r2SCAN ΔSCF on r2SCAN+rVV10 geometries predicts that a surface Ga atom (bonded to 3 As, and to N of the adsorbate; 0.4 Å below the adsorbate-free surface's top heavy atom) beside the adsorbed product of the step N2H4 → NHNH2* + H* (N2H4 dissociates at a bond to H) on bare, unpassivated (110) GaAs (surface coverage 0.74 nm⁻²) (remark: its lab check passed, but had no case like this; the product may have lower forms) has a core-level Ga 2p3/2 binding-energy shift (relative to the substrate's own line) of 0.33 eV, an initial-state part of the Ga 2p3/2 shift (relative to the substrate's own line) of 0.03 eV and a final-state (screening) part of the Ga 2p3/2 shift (relative to the substrate's own line) of 0.30 eV.

r2SCAN ΔSCF on r2SCAN+rVV10 geometries predicts that a Ga atom (in C4H10GaO; bonded to O and C, and to 2 O of the surface) of the adsorbed product of the step O-GaEt2* + N2O → O-GaEt(OEt)* + N2 (earlier: GaEt3 binds at O-H and loses Et as C2H6) on OH-terminated β-Ga2O3(010) with 5.8 terminal and 5.8 bridging hydroxyls per nm² (surface coverage 0.73 nm⁻²) (remark: its lab check passed, but had no case like this; the product may have lower forms) has a core-level Ga 2p3/2 binding-energy shift (relative to the substrate's own line) of 0.43 eV, an initial-state part of the Ga 2p3/2 shift (relative to the substrate's own line) of 0.53 eV and a final-state (screening) part of the Ga 2p3/2 shift (relative to the substrate's own line) of -0.10 eV.

PBEsol ΔSCF on r2SCAN+rVV10 geometries gives a surface Ga atom (bonded to 3 N, and to Cl of the adsorbate; level with the adsorbate-free surface's top heavy atom; one of 2 alike) beside intact adsorbed TiCl4 on bare GaN(10-10) (coverage 1.01 per nm²) (remark: its lab check passed, but had no case like this; partly dissociated, with a bond stretched by over 18%) a core-level Ga 2p3/2 binding-energy shift (relative to the substrate's own line) of 0.29 eV.